Calculated properties

According to r2SCAN + T-matrix and Boltzmann transport, a vacancy on Si's site in 4H-SiC in P63mc (4H polytype, quasi-cubic (k) Si site, charge +2, no free-carrier scattering, 1e20 defects/cm³, 300 K, relaxation-time approximation) (remark: this method missed its lab check on dopants that give free carriers; the defect's scattering is probably a little low; the change in the bonds probably reaches beyond the atoms calculated; rough, as its electronic state depends on the k-points; a lower structure may have been missed; this charge state may not be the stable one; sensitive to a small gap between the defect's levels) has a phonon frequency (below which 50% of the heat is carried) of 2.4 THz and a phonon mean free path (below which 50% of the heat is carried) of 1900 nm.

At the HSE06 (partly with r2SCAN force constants) + T-matrix and Boltzmann transport level, Ir on Si's site in diamond cubic Si in Fd-3m (charge +1, no free-carrier scattering, 1e20 defects/cm³, 300 K, relaxation-time approximation) (remark: the same calculation in r2SCAN missed its lab check on dopants that give free carriers; from a small supercell, whose images affect the defect strongly) shows a phonon frequency (below which 50% of the heat is carried) of 3.4 THz and a phonon mean free path (below which 50% of the heat is carried) of 95 nm.

According to PBEsol (partly with r2SCAN force constants) + T-matrix and Boltzmann transport, interstitial Mg in C in Fd-3m (charge +2, no free-carrier scattering, 1e20 defects/cm³, 300 K, relaxation-time approximation) (remark: the same calculation in r2SCAN missed its lab check on dopants that give free carriers; from a small supercell, whose images affect the defect strongly) has a phonon frequency (below which 50% of the heat is carried) of 4.2 THz and a phonon mean free path (below which 50% of the heat is carried) of 2600 nm.

According to r2SCAN + T-matrix and Boltzmann transport, Li_{Al} in 2H-AlN (charge -2, no free-carrier scattering, 1e20 defects/cm³, 300 K, relaxation-time approximation) (remark: this method missed its lab check on dopants that give free carriers; the defect's scattering is probably a little low) has a phonon frequency (below which 50% of the heat is carried) of 4.1 THz and a phonon mean free path (below which 50% of the heat is carried) of 420 nm.